Calculated properties

Task: estimate the HSE06 result for the Rh<sub>i</sub> defect in monoclinic HfO<sub>2</sub> (P2<sub>1</sub>/c, No. 14) (spin-polarized, total moment 1 μB at charge state 0 and 0 μB at charge state -1) (remark: one charge is never the lowest (negative U); one vibration describes it poorly; the host also self-traps holes; such barriers missed their lab check, and real ones can be far lower).
Answer: Marcus capture barrier (hole capture at charge -1) 1.00 eV

Task: estimate the HSE06 result for a vacancy of Si next to interstitial Cl in diamond cubic Si (Fd-3m) (net spin 1 μB at charge +2 and 0 μB at charge +1) (remark: may be a broken-symmetry spin state; other motions may carry the capture; such barriers missed their lab check, and real ones can be far lower).
Answer: Marcus capture barrier (electron capture at charge +2) 2.42 eV